Calculated properties

[r²SCAN+D3(BJ)] WSeTe (space group P63mc), nanosheet, layer count 4 (remark: doubtful): ionization energy = 5.5 eV
[PBE] KNbS2 (space group P63/mmc), (11-20) surface, 6.8 Å thick film (remark: doubtful: it includes the strain energy of another functional's geometry): surface energy per unit area = 1.0 J m-2
[PBE] ordered Zr0.5Ti0.5GeSi (space group C2) (remark: doubtful: it includes the strain energy of another functional's geometry): enthalpy of formation = -0.5 eV atom⁻¹
[LDA] PdAu2Cu3Sn6 (space group R3) (remark: doubtful: it includes the strain energy of another functional's geometry): enthalpy of formation = -0.2 eV atom⁻¹
[LDA] ordered Ge0.5Si0.5O2 (space group P21/c), (0 0 1) surface, 7.0 Å thick film: surface energy per unit area = 2.2 J m-2
[PBEsol] LiCoPO4 (space group I-4): unit-cell edge length a = 4.750 Å, c lattice constant = 7.322 Å, mass density = 3.233 g/cm3, average nearest-neighbor distance = 1.672 Å, shortest interatomic distance d_min = 1.552 Å
[LAK] In2GaP2Bi (space group P3m1), Ge_Bi defect, 1-in-4 replacement (remark: doubtful: it includes the strain energy of another functional's geometry): substitutional energy = -0.2 eV
[vdW-DF-cx] HfWN2 (space group P-6m2), (11-20) surface, 7.3 Å thick film (remark: doubtful: it includes the strain energy of another functional's geometry): surface energy per unit area = 3.0 J m-2